Simulation summary

| crystal | symmetry | system | functional | mean nearest-neighbour (NN) spacing [Å] | slab thickness between the outermost nuclei [Å] | minimum nearest-neighbour distance [Å] |
|---|---|---|---|---|---|---|
| Na2FeCdAs2 | No. 115 | (0 0 1) surface, t_film = 14.4 Å | GGA-PBEsol | 2.773 | 12.21 | 2.627 |
| LiFeO2 | No. 141 | (0 0 1) surface, t_film = 4.1 Å | GGA-PBEsol | 1.996 | 2.240 | 1.995 |
| BaAl4 | No. 139 | (1 0 0) surface, t_film = 9.0 Å | GGA-PBEsol | 2.830 | 6.994 | 2.640 |
| Nb2RhGa | No. 47 | (1 1 0) surface, t_film = 6.9 Å | GGA-PBEsol | 2.682 | 5.172 | 2.626 |
| η-AuSn4 | No. 68 | (0 0 1) surface, t_film = 10.0 Å | GGA-PBE | 2.823 | 8.924 | 2.766 |
| Co3Pd | No. 44 | (1 0 0) surface, t_film = 5.1 Å | GGA-PBEsol | 2.384 | 4.225 | 2.353 |
| B2 RuZr | No. 221 | (1 1 0) surface, t_film = 6.9 Å | GGA-PBEsol | 2.739 | 4.606 | 2.677 |
| CoPd2Ni | No. 25 | (1 1 0) surface, t_film = 4.3 Å | GGA-PBEsol | 2.439 | 2.230 | 2.349 |
| delta-ZnCl2 | - | (1 0 0) surface, t_film = 9.6 Å | GGA-PBEsol | 2.196 | 7.835 | 2.132 |
| Ba2Mg | No. 140 | (1 0 1) surface, t_film = 14.0 Å | GGA-PBEsol | 3.612 | 12.08 | 3.403 |
| PdAu | P4/nmm | (110) surface, 4.0 Å film | GGA-PBE | 2.781 | 2.087 | 2.731 |
| GdCl3 | No. 176 | (0001) surface, t_film = 6.1 Å | GGA-PBEsol | 2.680 | 4.488 | 2.628 |
| OsSbSe | P21/c | (100) surface, 11.7 Å film | GGA-PBEsol | 2.474 | 9.856 | 2.367 |
| Ga2AlPAs2 | No. 156 | (11-20) surface, t_film = 6.0 Å | GGA-PBE | 2.416 | 4.564 | 2.339 |
| CoCu | No. 10 | (0 0 1) surface, t_film = 6.1 Å | GGA-PBEsol | 2.408 | 4.160 | 2.370 |
| β-MoB2 | R-3m | (11-20) surface, 7.5 Å film | GGA-PBEsol | 1.895 | 6.155 | 1.667 |